DFT results

| Crystal | Space group | Case | Theory | Remark | Result |
|---|---|---|---|---|---|
| cubic Co3 Os1 V4 | Im-3m | - | DFT-HSE06 | doubtful: it includes the strain energy of another functional's geometry | ΔH_mix relative to VCo (Pm-3m) and VOs (Pm-3m) -44.86 meV per atom |
| IrPdCo2Si2 | P4mm | - | HSE12 | doubtful: it relaxed to a cell whose proportions differ from the given one's by over 8% | cell volume per atom 12.9 Å^3/atom |
| orthorhombic O4 Sr2 Zr1 | Pbam | P on the O site (5-fold site), substitution level 1/16 | DFT-PBEsol | - | total spin magnetic moment of the cell 1 Bohr magnetons; highest spin magnetic moment among all atomic sites 0.512 Bohr magnetons |
| Ag8As | I4/mmm | (100) surface, 13.0 Å film | MACE-MPA-0 (machine-learned potential) | - | E_surf 0.80 J/m2 |
| orthorhombic C4 Ge1 Si3 Sn2(010) surface | Imm2 | 5.1 Å thick film | DFT-r2SCAN | - | average nearest-neighbour interatomic distance 1.986 Å; extent of the slab's atomic coordinates along the surface normal 6.052 Å; minimum interatomic distance 1.800 Å |
| tetragonal In1 Pd2 Sn1 Sr1 | P4/nmm | - | DFT-HSE06 | - | calculated energy gap 0.00 eV |
| orthorhombic Ag1 Ga1 Sr2 | Amm2 | - | HISS | - | average DOS within approximately ±0.2 eV of the Fermi level 0.648 states/eV per atom; average band velocity magnitude at E_F 5.020 10⁵ m/s |
| monoclinic Mo1 Se8 Ti2 Zr1 | C2/m | nanosheet, 2-layer | HSEsol | - | magnetization M 0.19 μB/atom |